Calculated properties

When a slab model of the antipolar orthorhombic Pbca Hf0.5Zr0.5O2 (100) surface (free-standing, 6 cation layers) (orientation given for a 10.0 Å × 5.2 Å × 5.1 Å cell, alternating hafnium and zirconium planes, 2×1 lateral cell, bare surfaces) is calculated with HSE06 on r2SCAN+rVV10 geometries (remark: this method missed its lab check; the k-mesh can miss a band edge), the ionization energy from the bulk VBM averaged over both surfaces is 9.31 eV.